Crystal; Space group; Theory; Result; expt.
orthorhombic K2 Si1 Zn1; Cmcm; HSE06 hybrid DFT; theoretical least direct gap 1.07 eV; -
orthorhombic Gd1 I5 Ru1 Y3; Aem2; HSE06 hybrid DFT; theoretical least direct gap 0.61 eV; -
alpha-AgSbS2; C2/c; HSE06 hybrid DFT; theoretical least direct gap 2.28 eV; band gap = 1.7 eV (miargyrite)
triclinic Co1 O6 P1 Sb1; P-1; r2SCAN+U+rVV10; theoretical least direct gap 2.50 eV; -
alpha-LaB3O6; -; HSE06 hybrid DFT; theoretical least direct gap 7.41 eV; -
triclinic F6 Ti1 Y1; P-1; r2SCAN+U; theoretical least direct gap 1.91 eV; -
Cs14(Te3)(PO4)4; P1; HSE06 hybrid DFT; "theoretical least direct gap 1.95 eV; theoretical band gap with spin-orbit coupling 1.59 eV"; -
NaCrP2S6; Fdd2; r2SCAN meta-GGA; theoretical least direct gap 2.19 eV; -
monoclinic Cr1 Gd2 O6 Ti1; P21/c; r2SCAN+U; theoretical least direct gap 1.23 eV; -
tetragonal O4 Pb2 Ti1; P42/mbc; HSE06 hybrid DFT; theoretical least direct gap 2.69 eV; -
Ca3Y2P4; Cmcm; r2SCAN meta-GGA; theoretical least direct gap 0.94 eV; -
orthorhombic Ca1 Mn3 O4; Pmn21; HSE06 hybrid DFT; "theoretical least direct gap 2.27 eV; density 3.95 g/cm³; energy above competing phases 35 meV/atom"; -
Ta3N5; Cmcm; r2SCANh; "theoretical least direct gap 2.46 eV; theoretical band gap with spin-orbit coupling 2.24 eV; density 10.00 g/cm³; energy above competing phases -122 meV/atom"; density = 9.85 g/cm³
orthorhombic B4 O7 Sr1; Pnma; HSE06 hybrid DFT; "theoretical least direct gap 9.02 eV; density 4.00 g/cm³; energy above competing phases 5 meV/atom"; B4 O7 Sr1 (Pmn21): density = 4 g/cm³
Rb7Mn2I11; P1; r2SCAN+U+rVV10; theoretical least direct gap 3.21 eV; -
rhombohedral Ag1 F4 In1; R-3m; HSE06 hybrid DFT; "theoretical least direct gap 2.82 eV; theoretical band gap with spin-orbit coupling 2.69 eV"; -